Computed values

hydroxylated α-Al2O3(0001) surface with 15.3 bridging OH groups per nm², Al atom (in AlCl; bonded to Cl, and to 3 O of the surface) of the adsorbed product of the step O-H* + O-AlMeCl* → (O)2AlCl* + CH4 (earlier: AlMe2Cl monomer binds at O-H and loses Me as CH4), θ = 0.73 nm⁻²; r2SCAN ΔSCF on r2SCAN+rVV10 geometries (remark: its lab check passed, but had no case like this; its calibration, in a metal, may not carry over; the product may have lower forms); Al 2p3/2 core ionization energy (relative to the vacuum level of the surface with no adsorbate, calibrated using one experimental peak) 78.04 eV